| Compound | Symmetry | Method | Result |
|---|---|---|---|
| tetragonal Ca1 Lu1 Rh2 | P4/mmm | PBEsol | elastic constant C44 42.93 GPa; Drude plasma energy (mean over directions) 5.655 eV; Drude plasma energy (in the basal plane) 5.767 eV; Drude plasma energy (along c) 5.422 eV; resistivity times mean free path, ρλ (mean over directions) 13.14 10⁻¹⁶ Ω m²; resistivity times mean free path, ρλ (in the basal plane) 12.67 10⁻¹⁶ Ω m² |
| trigonal As1 In6 P2 Sb3 | P3m1 | SevenNet-l3i5 (machine-learned potential) | elastic constant C44 15.28 GPa; Poisson's ratio (Hill average) 0.307; Vickers hardness (empirical estimate) 2.719 GPa; longitudinal speed of sound in a polycrystal 3.542 km/s; transverse speed of sound in a polycrystal 1.868 km/s; elastic Debye temperature 196.0 K |
| hexagonal Ag1 Au1 Rb2 Te2 | P-6m2 | MACE-MPA-0 (machine-learned potential) | elastic constant C44 8.75 GPa; Poisson's ratio (Hill average) 0.272; longitudinal speed of sound in a polycrystal 2.718 km/s; transverse speed of sound in a polycrystal 1.521 km/s; elastic Debye temperature 153.0 K |
| Zr2Cu2GeSiP2 | P-4m2 | PET-MAD-S 1.6 (machine-learned potential) | elastic constant C44 84.05 GPa; Poisson's ratio (Hill average) 0.228; longitudinal speed of sound in a polycrystal 6.099 km/s; transverse speed of sound in a polycrystal 3.620 km/s; elastic Debye temperature 478.9 K |
| Mg2Sn3S3Se2 | R-3m | PET-MAD-S 1.6 (machine-learned potential) | elastic constant C44 41.56 GPa; Poisson's ratio (Hill average) 0.276; longitudinal speed of sound in a polycrystal 4.639 km/s; transverse speed of sound in a polycrystal 2.580 km/s; elastic Debye temperature 300.6 K |
| tetragonal Al1 Hf1 S1 | P4/nmm | PET-OMAD-S (machine-learned potential) | elastic constant C44 58.66 GPa; Poisson's ratio (Hill average) 0.365 |
| LaCuSi2 | R-3m | PET-OMAD-S (machine-learned potential) | elastic constant C44 55.89 GPa; Poisson's ratio (Hill average) 0.367; longitudinal speed of sound in a polycrystal 4.661 km/s; transverse speed of sound in a polycrystal 2.133 km/s; elastic Debye temperature 271.3 K |
| rhombohedral Al7 P4 Sb3 | R3 | SevenNet-l3i5 (machine-learned potential) | elastic constant C44 27.88 GPa; Poisson's ratio (Hill average) 0.289; Vickers hardness (empirical estimate) 4.627 GPa; longitudinal speed of sound in a polycrystal 5.619 km/s; transverse speed of sound in a polycrystal 3.063 km/s; elastic Debye temperature 349.6 K |
| rhombohedral Al2 Ga2 N1 P3 | R3m | PET-OMat-S (machine-learned potential) | elastic constant C44 42.92 GPa; Poisson's ratio (Hill average) 0.272; Vickers hardness (empirical estimate) 7.176 GPa; longitudinal speed of sound in a polycrystal 6.655 km/s; transverse speed of sound in a polycrystal 3.724 km/s; elastic Debye temperature 469.2 K |
| tetragonal Ga1 Ru2 V1 | P4/mmm | MACE-MPA-0 (machine-learned potential) | elastic constant C44 119.3 GPa; Poisson's ratio (Hill average) 0.290; longitudinal speed of sound in a polycrystal 6.341 km/s; transverse speed of sound in a polycrystal 3.446 km/s; elastic Debye temperature 478.3 K |
| trigonal Ba2 Sb2 Sr1 | P-3m1 | PET-OMat-S+D3(BJ) (machine-learned potential) | elastic constant C44 14.06 GPa; Poisson's ratio (Hill average) 0.320; longitudinal speed of sound in a polycrystal 2.981 km/s; transverse speed of sound in a polycrystal 1.533 km/s; elastic Debye temperature 147.2 K |
| tetragonal Mo2 V3 | I4/mmm | PET-OMAD-S (machine-learned potential) | elastic constant C44 22.21 GPa; Poisson's ratio (Hill average) 0.409; longitudinal speed of sound in a polycrystal 5.535 km/s; transverse speed of sound in a polycrystal 2.174 km/s; elastic Debye temperature 305.8 K |
| In3GaS6 | R3 | MACE-MPA-0 (machine-learned potential) | elastic constant C44 15.62 GPa; Poisson's ratio (Hill average) 0.373; longitudinal speed of sound in a polycrystal 4.749 km/s; transverse speed of sound in a polycrystal 2.135 km/s; elastic Debye temperature 257.3 K |
| Sc2Au2CuZnAl2 | P-4m2 | PET-MAD-S 1.6 (machine-learned potential) | elastic constant C44 39.52 GPa; Poisson's ratio (Hill average) 0.368; longitudinal speed of sound in a polycrystal 4.158 km/s; transverse speed of sound in a polycrystal 1.903 km/s; elastic Debye temperature 250.5 K |
| rhombohedral ordered In0.4Ga0.6Sb | R3m | PET-OMAD-S (machine-learned potential) | elastic constant C44 19.92 GPa; Poisson's ratio (Hill average) 0.284; Vickers hardness (empirical estimate) 3.402 GPa; longitudinal speed of sound in a polycrystal 3.644 km/s; transverse speed of sound in a polycrystal 2.002 km/s; elastic Debye temperature 211.6 K |
| tetragonal Cu1 Hf4 Ni1 | P4/mmm | SevenNet-0 (machine-learned potential) | elastic constant C44 22.43 GPa; Poisson's ratio (Hill average) 0.412; longitudinal speed of sound in a polycrystal 3.476 km/s; transverse speed of sound in a polycrystal 1.342 km/s; elastic Debye temperature 171.2 K |